Crystal; Symmetry; Case; Method; IP [eV]
Al2CS(110) surface; I-42d; terminated by Al over CS, from the bulk band edges; hybrid DFT (HSE06); 6.32
C6H6O4(10-2) surface; P2_1/m; terminated by a half-occupied layer of H over H (out of CH), C (out of C2O), O (out of H2O), O (out of C2H2O), C2H2 (out of C2H2O), 2 H (out of H2O), CO (out of C2O), C (out of CH), CO, a half-occupied layer of H and CO, from the bulk band edges; r2SCAN+rVV10; 7.05
AlInSb2(100) surface; P-4m2; terminated by InSb over AlSb, from the bulk band edges; r2SCAN+rVV10; 4.81
Al2SiTe; I-42d; (110) surface, ending in Al over SiTe, from the bulk band edges; hybrid DFT (HSE06); 5.33
Hg2SnSiP4; I-4; (001) surface, ending in half a plane of P over HgSi, from the bulk band edges; DFT (r2SCAN); 5.48
brannerite-type V2MgO6(001) surface; -; terminated by O over V, from the bulk band edges; DFT (r2SCAN); 7.41
triclinic TaBiO4(001) surface; -; terminated by O over Bi, O, O, Ta and O, from the bulk band edges; hybrid DFT (HSE06); 6.82
MnSrAsF(102) surface; P4/nmm; terminated by MnF over As, from the bulk band edges; hybrid DFT (HSE06); 3.96
Gd5La3O12(011) surface; I2_12_12_1; terminated by GdO2 over O and 2 La, from the bulk band edges; DFT (r2SCAN); 4.59
ZrSe2S; P21/m; (100) surface, ending in Se over Zr, from the bulk band edges; hybrid DFT (HSE06); 5.75
HfTl2Se3(001) surface; P2_1/m; terminated by a half-occupied layer of Tl over Se, from the bulk band edges; r2SCAN+rVV10; 3.96
V4SiSe4S4(110) surface; F-43m; terminated by a half-occupied layer of Se2S2 over V, V2SiSe2S2, V and Se2S2, from the bulk band edges; hybrid DFT (HSE06); 5.86
SiAsSe3(01-18) surface; R-3; terminated by Se over Se, As (out of SiAs), Si (out of SiAs), Se, Se and Se, from the bulk band edges; hybrid DFT (HSE06); 5.56
Ba7B4S13; C2/c; (010) surface, ending in S over 2 S, from the bulk band edges; hybrid DFT (HSE06); 5.39
melilite-type ZnBa2Ge2O7(101) surface; -; terminated by O (out of GeO) over Ba, 2 O, Ge (out of GeO) and ZnO, from the bulk band edges; hybrid DFT (HSE06); 6.66
Bi2S3O12(001) surface; C2/c; terminated by Bi over O, from the bulk band edges; DFT (r2SCAN); 7.38